We ran PBEsol+DMFT on the neutral Mo vacancy (VMo) (site 4 of 4) in orthorhombic ordered MoS₀.₅Se₁.₅ [Pmm2, #25] (48-atom host supercell) and found that its max. long-lived d moment (PM state) is 0.240 Bohr magnetons and its max. instantaneous d moment is 1.775 Bohr magnetons.

When rhombohedral GaCr₃Zn₂Se₈ [R3̄m, #166] is calculated with PBEsol+DMFT (remark: not the ground state), the max. long-lived d moment (PM state) is 3.232 Bohr magnetons and the max. instantaneous d moment is 3.431 Bohr magnetons.

We ran PBEsol+DMFT on a neutral Fe-on-Mn antisite in MnFeGa [I4mm] (27-atom cell) and found that its max. long-lived d moment (PM state) is 0.736 Bohr magnetons and its max. instantaneous d moment is 2.174 Bohr magnetons.

We ran PBEsol+DMFT on BaNb7O9 [P4/mmm] and found that its max. long-lived d moment (PM state) is 0.116 Bohr magnetons and its max. instantaneous d moment is 1.579 Bohr magnetons.

We ran PBEsol+DMFT on tetragonal Co₂ZrY [P4/mmm, #123] and found that its max. long-lived d moment (PM state) is 0.381 Bohr magnetons, its max. instantaneous d moment is 1.467 Bohr magnetons and its m*/m_band is 1.658.

When the (001) surface of tetragonal MnCu₄Se₄ [I4̄2m, #121] (22.2 Å thin film) is calculated with PBEsol+DMFT, the max. long-lived d moment (PM state) is 3.796 Bohr magnetons and the max. instantaneous d moment is 3.934 Bohr magnetons.

We ran PBEsol+DMFT on the (001) surface of tetragonal Pd₄Te [P4̄2₁c, #114] (11.5 Å thin film) and found that its max. long-lived d moment (PM state) is 0.049 Bohr magnetons, its max. instantaneous d moment is 0.666 Bohr magnetons and its m*/m_band is 1.077.

When the neutral Mg vacancy (VMg) (site 2 of 2) in orthorhombic MnMg₃O₄ [Cmmm, #65] (32-atom host supercell) is calculated with PBEsol+DMFT, the max. long-lived d moment (PM state) is 4.830 Bohr magnetons and the max. instantaneous d moment is 4.846 Bohr magnetons.

When a (100) film of Lu2Ni2In (about 7 Å thick, with Sc for the outermost Lu) is calculated with PBEsol+DMFT, the max. long-lived d moment (PM state) is 0.044 Bohr magnetons, the max. instantaneous d moment is 1.010 Bohr magnetons and the m*/m_band is 1.087.

When the (100) surface of tetragonal AlNiCoRu [I4̄m2, #119] (7.2 Å thin film) is calculated with PBEsol+DMFT, the max. long-lived d moment (PM state) is 1.127 Bohr magnetons, the max. instantaneous d moment is 1.687 Bohr magnetons and the m*/m_band is 2.078.

We ran PBEsol+DMFT on a sheet of NiI3 [R-3] (1 layer) and found that its max. long-lived d moment (PM state) is 0.549 Bohr magnetons, its max. instantaneous d moment is 1.112 Bohr magnetons and its m*/m_band is 1.595.

We ran PBEsol+DMFT on Sn replacing Ge (SnGe) in Cu2Sb-type manganese aluminum germanide (25% Sn-doped) and found that its max. long-lived d moment (PM state) is 1.815 Bohr magnetons and its max. instantaneous d moment is 2.500 Bohr magnetons.

We ran PBEsol+DMFT on CoAg3Al3 [R3m] and found that its max. long-lived d moment (PM state) is 0.589 Bohr magnetons, its max. instantaneous d moment is 1.493 Bohr magnetons and its m*/m_band is 1.675.

We ran PBEsol+DMFT on Zn replacing Ni (ZnNi) in rhombohedral Al₄Ni₂Mn [R3̄m, #166] (1/8 substitution) and found that its max. long-lived d moment (PM state) is 1.555 Bohr magnetons and its max. instantaneous d moment is 2.354 Bohr magnetons.

When the neutral Pt vacancy (Vac_Pt) in tetragonal PtVNb₆ [I4/mmm, #139] (32-atom host supercell) is calculated with PBEsol+DMFT, the max. long-lived d moment (PM state) is 0.512 Bohr magnetons and the max. instantaneous d moment is 1.950 Bohr magnetons.

We ran PBEsol+DMFT on the (100) surface of CrCo5 [C2/m] (11.0 Å film) and found that its max. long-lived d moment (PM state) is 0.652 Bohr magnetons, its max. instantaneous d moment is 2.192 Bohr magnetons and its m*/m_band is 1.873.